alpha-aluminum oxide [R-3c], substitutional Pt impurity at the Al site, charge -2, spin 1/2, about C1 symmetry, nucleus: Al with 6 O at 1.86 to 1.97 Å, 4.59 Å from the atom with the most spin
functional: PBEsol on HSE06 geometries
remark: this charge is never the stable one; the isotropic part lacks core polarization
a_iso(²⁷Al): 8.97 MHz
²⁷Al anisotropic hyperfine constant b (A∥ = a + 2b): 0.60 MHz

wurtzite AlN [P63mc], Ge on Al's site next to Ti on Al's site, charge -1, spin 1/2, about Cs symmetry, nucleus: Al with 4 N at 1.80 to 1.91 Å, 3.05 Å from the atom with the most spin, mean of 2 alike
functional: DD-PBE0 on HSE06 geometries
remark: the isotropic part lacks core polarization
a_iso(²⁷Al): -1.66 MHz
²⁷Al anisotropic hyperfine constant b (A∥ = a + 2b): 0.57 MHz